Simulation summary

Within ωB97X-D3(BJ), the gas-phase abstraction Ti(N(CH3)2)2Cl2 + NH2 → Ti(CH3NCH2)(N(CH3)2)Cl2 + NH3 is found to have an activation entropy ΔS‡ at 298 K and 1 bar for the doublet pathway from isolated reactants of -170.1 J/(mol K) and a vibrational zero-point component of Δ‡H on the doublet PES referenced to the separated reactants of 2.9 kJ mol⁻¹.
Within ωB97X-D3(BJ), the gas-phase protolysis Sc(MeCp)3 + HCOOH → Sc(HCOO)(MeCp)2 + MeCpH (MeCpH: 1-methylcyclopentadiene) is found to have a Δ‡S at 298 K and 1 bar (singlet PES, referenced to separated reactants) of -184.2 J/(mol K) and a ΔZPVE from the separated reactants to the singlet TS of -9.4 kJ mol⁻¹.
Within ωB97X-D3(BJ), the gas-phase protolysis AlH(CH3)2 + H2 → AlH2(CH3) + CH4 is found to have a Δ‡S at 298 K and 1 bar (singlet PES, referenced to separated reactants) of -121.4 J/(mol K) and a ΔZPVE from the separated reactants to the singlet TS of 14.8 kJ mol⁻¹.
the gas-phase ligand exchange MoF5 + SiCl4 → MoClF4 + SiCl3F was studied in ωB97X-D3(BJ), where its activation entropy ΔS‡ at 298 K and 1 bar for the doublet pathway from isolated reactants equals -179.8 J/(mol K) and its vibrational zero-point component of Δ‡H on the doublet PES referenced to the separated reactants equals 4.0 kJ mol⁻¹.
the vapor-phase ligand metathesis of Al(CH3)2Cl with GeH4 giving AlH(CH3)Cl and GeH3CH3 was studied in ωB97X-D3(BJ), where its Δ‡S at 298 K and 1 bar (singlet PES, referenced to separated reactants) equals -159.7 J/(mol K) and its ΔZPVE from the separated reactants to the singlet TS equals 10.4 kJ mol⁻¹.
Within ωB97X-D3(BJ), Zn(C2H5)2 + H2O2 → Zn(C2H5)(OOH) + C2H6 (gas-phase protonolysis) is found to have a Δ‡S at 298 K and 1 bar (singlet PES, referenced to separated reactants) of -163.4 J/(mol K) and a ΔZPVE from the separated reactants to the singlet TS of -5.6 kJ mol⁻¹.
Within ωB97X-D3(BJ), the gas-phase reaction in which H2S adds oxidatively to the acetylacetonato complex Ir(acac)(CO)2 to produce IrH(acac)(SH)(CO)2 (acac: acetylacetonate) is found to have a Δ‡S at 298 K and 1 bar (singlet PES, referenced to separated reactants) of -140.4 J/(mol K) and a ΔZPVE from the separated reactants to the singlet TS of -1.0 kJ mol⁻¹.
Within ωB97X-D3(BJ), the gas-phase protolysis Si(CH3)3(N(CH3)2) + CH3CH2OH → Si(CH3)2(N(CH3)2)(OCH2CH3) + CH4 is found to have a Δ‡S at 298 K and 1 bar (singlet PES, referenced to separated reactants) of -189.3 J/(mol K) and a ΔZPVE from the separated reactants to the singlet TS of -2.0 kJ mol⁻¹.
the gas-phase protolysis Pt(CH2CHCH2)2 + CH3CH2OH → Pt(CH2CHCH2)(CH3CH2O) + CH3CHCH2 was studied in ωB97X-D3(BJ), where its Δ‡S at 298 K and 1 bar (singlet PES, referenced to separated reactants) equals -167.5 J/(mol K) and its ΔZPVE from the separated reactants to the singlet TS equals -7.8 kJ mol⁻¹.
CoCl2 + HCOOH → Co(HCOO)Cl + HCl (gas-phase protonolysis) was studied in ωB97X-D3(BJ), where its quartet-path activation entropy (298 K, 1 bar) relative to the isolated reactants equals -144.4 J/(mol K) and its zero-point term in ΔH‡ for the quartet pathway, referenced to separated reactants equals -8.3 kJ mol⁻¹.
the gas-phase protolysis AlH(CH3)2 + CH3SH → AlH(CH3S)(CH3) + CH4 was studied in ωB97X-D3(BJ), where its Δ‡S at 298 K and 1 bar (singlet PES, referenced to separated reactants) equals -171.7 J/(mol K) and its ΔZPVE from the separated reactants to the singlet TS equals 2.6 kJ mol⁻¹.
Within ωB97X-D3(BJ), the gas-phase abstraction Al(CH3CH(CH3)O)(CH3)2 + O → Al(CH3CH(CH3)O)(CH2)(CH3) + OH is found to have a triplet-path activation entropy from the free reactants (298 K, 1 bar) of -139.3 J/(mol K) and a change in zero-point energy on going from the free reactants to the triplet transition state of -13.2 kJ mol⁻¹.
Within ωB97X-D3(BJ), the gas-phase protolysis PtH2(MeCp)(CH3) + H2 → PtH3(MeCp) + CH4 is found to have a Δ‡S at 298 K and 1 bar (singlet PES, referenced to separated reactants) of -111.3 J/(mol K) and a ΔZPVE from the separated reactants to the singlet TS of 6.2 kJ mol⁻¹.
Within ωB97X-D3(BJ) (ωB97X-V for some structures), the gas-phase protolysis Ru(acac)2(CO)2 + HCl → Ru(acac)Cl(CO)2 + Hacac (Hacac: acetylacetone (enol), acac: acetylacetonate) is found to have a Δ‡S at 298 K and 1 bar (singlet PES, referenced to separated reactants) of -144.2 J/(mol K) and a ΔZPVE from the separated reactants to the singlet TS of 6.9 kJ mol⁻¹.
the abstraction reaction Ta(CH3)3Cl2 + H → Ta(CH2)(CH3)2Cl2 + H2 in the gas phase was studied in ωB97X-D3(BJ), where its activation entropy ΔS‡ at 298 K and 1 bar for the doublet pathway from isolated reactants equals -77.7 J/(mol K) and its vibrational zero-point component of Δ‡H on the doublet PES referenced to the separated reactants equals -5.8 kJ mol⁻¹.
the gas-phase reaction Mo(N(CH3)2)4 + Si(OH)(NH2)3 → Mo(OSi(NH2)3)(N(CH3)2)3 + HN(CH3)2 (second reactant: a molecular model of a silanol on nitride; surface modeled: silicon nitride) was studied in ωB97X-D3(BJ), where its Δ‡S at 298 K and 1 bar (singlet PES, referenced to separated reactants) equals -198.8 J/(mol K) and its ΔZPVE from the separated reactants to the singlet TS equals -0.8 kJ mol⁻¹.
Within ωB97X-D3(BJ), the gas-phase abstraction Sc(acac)3 + OH → Sc(CH3C(O)CHC(CH2)O)(acac)2 + H2O (acac: acetylacetonate) is found to have an activation entropy ΔS‡ at 298 K and 1 bar for the doublet pathway from isolated reactants of -146.4 J/(mol K) and a vibrational zero-point component of Δ‡H on the doublet PES referenced to the separated reactants of -2.9 kJ mol⁻¹.
Within ωB97X-D3(BJ), the gas-phase protolysis TaH3Cp2 + PH3 → TaH2(PH2)Cp2 + H2 is found to have a Δ‡S at 298 K and 1 bar (singlet PES, referenced to separated reactants) of -140.6 J/(mol K) and a ΔZPVE from the separated reactants to the singlet TS of 3.2 kJ mol⁻¹.
the gas-phase protolysis SiH2IN(CH3)2 + HI → SiHI2N(CH3)2 + H2 was studied in ωB97X-D3(BJ), where its Δ‡S at 298 K and 1 bar (singlet PES, referenced to separated reactants) equals -140.2 J/(mol K) and its ΔZPVE from the separated reactants to the singlet TS equals 4.3 kJ mol⁻¹.
Within ωB97X-D3(BJ), the gas-phase insertion NbH3Cp2 + SiF2 → NbH2(SiHF2)Cp2 is found to have a Δ‡S at 298 K and 1 bar (singlet PES, referenced to separated reactants) of -171.1 J/(mol K) and a ΔZPVE from the separated reactants to the singlet TS of 6.2 kJ mol⁻¹.
Within ωB97X-D3(BJ), the gas-phase protolysis Hf(N(CH3)2)4 + (CH3)2NNH2 → Hf(CH3N(CH3)NH)(N(CH3)2)3 + HN(CH3)2 is found to have a Δ‡S at 298 K and 1 bar (singlet PES, referenced to separated reactants) of -222.9 J/(mol K) and a ΔZPVE from the separated reactants to the singlet TS of -0.2 kJ mol⁻¹.